Calculated properties

compound; space group; system; theory; remark; thermoelectric power at 600 K and a carrier density of 1e+18 cm⁻³ [μV K⁻¹]; thermoelectric power at 600 K and a carrier density of 1e+19 cm⁻³ [μV K⁻¹]; thermoelectric power at 600 K and a carrier density of 1e+20 cm⁻³ [μV K⁻¹]; thermoelectric power at 600 K and a carrier density of 1e+21 cm⁻³ [μV K⁻¹]
monoclinic Ga₂Se₂S; Cc; holes; HSE06+SOC; -; 672; 474; 279; 113
monoclinic RbPO₃; P2₁/c; holes; r2SCAN+SOC; The holes are so heavy that they may hop rather than move in bands, which the calculation assumes; 812; 614; 416; 217
trigonal HgAsP; P3m1; holes; r2SCAN+SOC; The undoped crystal's own electrons and holes change the coefficient by 10 μV/K or more up to 10¹⁹ per cm³ at 600 K and up to 10¹⁹ at 900 K, and the second set's often at heavier doping and lower temperature too. Those values, of which some even have their sign reversed, hang on the gap, and on giving electrons and holes the same relaxation time. r2SCAN usually makes a gap too narrow. HSE06 gives these bands a gap of 0.61 eV; 97; 396; 219; 73
double perovskite Sr₂ZnWO₆; P2₁/c; electrons; r2SCAN+SOC; -; -799; -600; -403; -211